Within r2SCAN+rVV10, the reaction Si-CH3 + HBr → Si-Br + CH4 of one molecule with one Si-CH3 bond in a-SiC:H with 42 at.% H (modeled as Si40C44H60) (at one 1.88 Å bond picked for a low transition state, with the attacked Si bonded to 4 C, and the leaving C to 3 H and 1 Si at angles of 106°, 108° and 120° to the bond, before the molecule comes) (remark: the glass is a bond-switching model) is found to have an attacked-Si Bader charge of 2.78 e and an AIM charge on the departing carbon atom of -0.73 e.
Within RPBE//rev-vdW-DF2, cyclo[CCCH2CHCHCHCHCH2]* → cyclo[CCCH2CHCHCHCHCH]* + H* on Al/Cu-terminated θ-CuAl2(101) (remark: not checked against measurements) is found to have a surface reaction energy ΔE, each adsorbate in its own cell of -0.32 eV.
Within transition-state theory on r2SCAN+rVV10, the etch step (*O)3Si(OH) + HF(g) + HF(g) → (*O)3SiF + HF(g) + H2O(g) (HF replacing OH, with a second HF as the proton's relay) on amorphous SiO2 terminated with free OH groups at 1.4 per nm² (four-coordinate Si site, Si-O = 1.62/1.64/1.64/1.66 Å in the initial state, 1.62 Å bond dissociates, 1.45 nm² periodic cell) (remark: this method missed its lab check on barriers; one patch of a glass that a learned potential made; one site of one small amorphous model; other bonds change too; the surface is metastable, as it has a lower form) is found to have a log10 k (k in s⁻¹, reaction from the adsorbed state, 25 °C) of -3.2, a log10 k (k in s⁻¹, reaction from the adsorbed state, 250 °C) of 3.1 and a log10 k (k in s⁻¹, reaction from the adsorbed state, 600 °C) of 6.4.
Within HSE06 ΔSCF on r2SCAN geometries, an O atom (neighbours Ga at 1.80 Å (which has 4 O), Zn at 1.95 Å (4 O), Zn at 1.98 Å (4 O); 3.4 Å from the defect) at an O vacancy (charge 0; the missing O was bonded to 2 Ga and 1 Zn; nearest metals Ga at 1.5 Å, Ga at 1.7 Å, Zn at 2.5 Å, Ga at 3.5 Å and Ga at 3.8 Å) in amorphous Ga-Zn-O with Ga:Zn = 1:1 (remark: not checked against measurements; a learned potential made the glass) is found to have an O 1s BE shift vs. mean O BE of the defect-free film of -0.04 eV.